DFT-HSE06 gives Ru3Sn2S2 (space group R-3m) an electronic density of states near the Fermi level (within about 0.4 eV) of 0.678 states/eV per atom.
DFT (LDA) gives the (110) surface of Zr2Co2Sn (space group Cmmm) (14.9 Å film) an electronic density of states near the Fermi level (within about 0.2 eV) of 0.956 states/eV per atom.
r2SCAN+SOC predicts that the Au_Ag defect in SnGa6Ag (space group P4/mmm) (site fraction 1/4) has a substitution energy E_sub of -0.3 eV.
DFT-PBEsol predicts that the Be_Pd defect in PdTe2 (space group P-3m1) (site fraction 1/9) has a substitution energy E_sub of 1.1 eV.
DFT-HSE06 gives a (110)-oriented surface of AlCa2Sr (space group P4mm) (10.9 Å slab) an electron work function of 2.8 eV.
DFT-HSE06 predicts that Zn substituting for Ga in ScAg2GaS4 (space group I-4) (1 in 5) has a calculated maximum gap around the Fermi energy of 2.961 eV and a calculated energy of the lowest unoccupied state relative to the highest occupied state of 0.000 eV.
r2SCAN+rVV10 gives the Mo_Te⁰ defect (site 1 of 3) in Mo4SSe4Te3 (space group Cm) (24-site supercell, all Δμ = 0 relative to the elemental phases) an energy of formation of 4.1 eV.
DFT-HSE06 predicts that the Pb_V defect in zircon VGdO4 (site fraction 1/6) has a calculated maximum gap around the Fermi energy of 3.282 eV, a calculated energy of the lowest unoccupied state relative to the highest occupied state of 0.000 eV, a M_tot per cell of 41 μ_B and a highest spin magnetic moment among all atomic sites of 6.846 μ_B.
Stillinger-Weber (force field) predicts that ordered CdS0.25Te0.75 (space group Cm) has a volume of 32 Å³ per atom.
CHGNet 0.3.0 (machine-learned potential) gives a (001)-oriented surface of Gd2S3-type Y2O3 (space group Pnma) (12.8 Å slab) a surface energy σ of 1.3 J/m2. Measurements on Y2O3 (cubic, Ia-3) find a mean surface energy of 1.66 J/m² (surface enthalpy).
DFT-r2SCAN predicts that the Pt_Ag defect in In6AgBa (space group P4/mmm) (site fraction 1/4) has an electronic density of states near the Fermi level (within about 0.4 eV) of 0.327 states/eV per atom.
MGGAC gives La2Rh2Au (space group Cmmm) an electronic density of states near the Fermi level (within about 0.2 eV) of 0.655 states/eV per atom.
DFT-r2SCAN predicts that the Te_Br defect in NaBrF2 (space group P63/mmc) (site fraction 1/8) (remark: doubtful: the cell's symmetry or starting geometry may have kept it from a lower structure) has a M_tot per cell of 1.001 μ_B.
DFT-HSE06 predicts that a (11-20)-oriented surface of PbHf2C (space group P63/mmc) (8.3 Å slab) has an electron work function of 3.7 eV.
DFT (LDA) gives the Sb_Sn defect (site 2 of 3) in Sn5Pd2Mg4 (space group P2/m) (site fraction 1/15) (remark: doubtful: it includes the strain energy of another functional's geometry) a substitution energy E_sub of 0.1 eV.
r2SCAN+rVV10 predicts that the V_B⁰ defect in Ru5Nb3B2 (space group P4/mbm) (40-atom supercell) has an electronic density of states near the Fermi level (within about 0.4 eV) of 0.319 states/eV per atom.